First-principles data

Q: What does HSE06 hybrid DFT give for an O vacancy with 2 N in place of 2 O beside it near the interface of amorphous SiO2 on amorphous InGaZnO4 (model 2) (0.5 Å into the amorphous InGaZnO4 from interface 2) (remark: one site in one model; a metastable level; the glass itself may hold the carrier; involves a charge at which two N have bonded as N2 or its anion; a nearby site is lower; a lower state of another sort isn't counted; the defect moves or rebonds away from this site; includes a wider rearrangement of the stack; an unsure charge correction; this method missed its lab check)?
A: The transition level above valence band of amorphous InGaZnO4 (+3/+2) is 2.14 eV.

Q: What does r2SCAN meta-GGA give for substitutional N on an O site with added H near the amorphous Al$_2$O$_3$/amorphous InGaZnO$_4$ interface (2.5 angstroms inside the InGaZnO$_4$ (amorphous) from interface 1) (remark: one site in one model; a metastable level in HSE06; the glass itself may hold the carrier; the passivant doesn't stay bonded at the defect; includes a wider rearrangement of the stack; an unsure charge correction; the same calculation in HSE06 missed its lab check)?
A: The transition level above valence band of amorphous InGaZnO4 (+6/+5) is 1.11 eV.

Q: What does r2SCAN meta-GGA give for a Ga vacancy near the interface of amorphous HfO2 on amorphous InGaZnO4 (1.0 Å into the amorphous InGaZnO4 from interface 1) (remark: one site in one model; the glass itself may hold the carrier; includes a wider rearrangement of the stack; an unsure charge correction; a broken-symmetry spin state; the same calculation in HSE06 missed its lab check)?
A: The transition level above valence band of amorphous InGaZnO4 (+4/0) is 0.41 eV.